First-principles data

crystal; space group; functional; computed minimum direct energy gap [eV]
SnHf₂S₆; P-3m1; HSE; 2.57